r2SCAN gives PbCrF6 (R-3) (remark: doubtful: the cell isn't fully relaxed) an average volume per atom of 15 A^3/atom.